## rhombohedral RhCaCl<sub>6</sub> in R-3m
PBEsol results
DOS near E<sub>F</sub> (about ±0.2 eV): 1.532 states/eV per atom
C<sub>11</sub>: 5.17 GPa
C<sub>12</sub>: 2.81 GPa
C<sub>13</sub>: 5.37 GPa
C<sub>33</sub>: 53.03 GPa
C<sub>44</sub>: 3.54 GPa

## rhombohedral Bi<sub>2</sub>AlGa in R3m
HSE06 results
remark: without LO-TO splitting
highest optical phonon frequency at Γ: 293 1/cm

## orthorhombic Cu<sub>2</sub>MgSiS<sub>2</sub>Se<sub>2</sub> in Fmm2
PBEsol results
remark: doubtful
one-third of the trace of the high-frequency dielectric tensor: 7.629
static refractive index n(0) averaged over directions: 2.762

## tetragonal BiGa<sub>2</sub>Co<sub>4</sub>Nb<sub>4</sub>Sb in I-4
PBEsol results
remark: without LO-TO splitting
highest optical phonon frequency at Γ: 292 1/cm

## TlMgAlI2Br4 in C2
PBEsol results
E<sub>f</sub>: -1.18 eV per atom

## tetragonal ZnLiPO<sub>4</sub> in I-4
r2SCAN results
harmonic average of the effective mass of holes over crystal directions: 2.794 m_0

## tetragonal TaN in I4<sub>1</sub>md, +2.4% equibiaxial strain in (001)
PBEsol results
calculated lowest direct band-gap energy E<sub>dir</sub>: 0.635 eV

## orthorhombic PbMn<sub>4</sub>Ba<sub>2</sub>Ge<sub>3</sub> in Amm2
LDA results
remark: doubtful: it includes the strain energy of another functional's geometry
E<sub>f</sub>: -0.09 eV per atom

## Nb4TaMo3 in P4/mmm
PET-MAD-S 1.6 (machine-learned potential) results
bulk modulus: 143 GPa

## GeCu2O4 in Fddd, +2% biaxial strain in the (110) plane
CHGNet 0.3.0 (machine-learned potential) results
atomic volume: 11.5 Å³/atom

## monoclinic ZnSiGeO<sub>5</sub> in C2/c
r2SCAN results
mean nearest-neighbour (NN) distance of zinc for a coordination number of 7: 2.270 Å

## orthorhombic MgGeZn<sub>2</sub>S<sub>2</sub>O<sub>2</sub> in Pmm2
HSE06 results
atomic volume: 18.7 Å³/atom

## tetragonal AlCo<sub>2</sub>FeC in P4/mmm
PBEsol results
wavenumber of the lowest-lying optical phonon at the Brillouin zone centre (negative if imaginary): 182.0 1/cm

## trigonal Ga<sub>3</sub>InSb<sub>3</sub>As in P3m1
r2SCAN results
E<sub>f</sub>: -0.22 eV per atom

## ScCuOSe in P4/nmm
r2SCAN results
wavenumber of the lowest-lying optical phonon at the Brillouin zone centre (negative if imaginary): 60.30 1/cm
mean phonon thermal conductivity κ<sub>ph</sub> at a temperature of 300 K: 2.793 W m-1 K-1
κ<sub>ph</sub>(300 K) perpendicular to the c axis: 3.765 W m-1 K-1
c-axis κ<sub>lat</sub> at 300 K: 0.849 W m-1 K-1
average κ<sub>L</sub> at 300 K (isotopically pure): 2.801 W m-1 K-1

## cubic AgAu<sub>4</sub>Sr in F-43m
PBEsol results
electrical resistivity at 300 K: 20.1 μΩ-cm